Calculated properties

Sr8Pd5Au (I-4), neutral Au interstitial, 28-atom cell, from the pure elements | TM (remark: doubtful: it includes the strain energy of another functional's geometry) | defect formation energy: -0.70 eV
tetragonal C4 Ta2 W1 Zr1 (I-4m2, no. 119), V_W⁰ center, 32-atom cell, from the pure elements | DFT (PBEsol) | defect formation energy: 3.09 eV
cubic Lu1 Mo1 O6 Ra2 (Fm-3m, no. 225), V_Lu⁰ center, 40-atom cell, from the pure elements | r2SCAN+SOC | defect formation energy: 5.13 eV
TiSn3S6Te2 (P3m1), neutral Te interstitial, 36-atom cell, from the pure elements | DFT-LDA (remark: doubtful: it includes the strain energy of another functional's geometry) | defect formation energy: 1.11 eV
monoclinic ordered W0.5Mo0.5STe (Pm, no. 6), S_Te⁰ center (site 4 of 4), 24-atom cell, from the pure elements | DFT-LDA (remark: doubtful: it includes the strain energy of another functional's geometry) | defect formation energy: -1.68 eV
orthorhombic Cd1 Pb2 S1 Se2 (Imm2, no. 44), V_Pb⁰ center (site 1 of 2), 30-atom cell, from the pure elements | SevenNet-l3i5 (machine-learned potential) | defect formation energy: 1.28 eV
monoclinic As2 Ba1 O8 Pt1 (C2/m, no. 12), V_O⁰ center (site 3 of 3), 36-atom cell, from the pure elements | DFT (PBEsol) | defect formation energy: 2.19 eV
orthorhombic Fe6 Ga6 Y1 (Immm, no. 71), Y_Fe⁰ center (site 1 of 2), 26-atom cell, from the pure elements | r2SCAN meta-GGA (remark: doubtful) | defect formation energy: 2.42 eV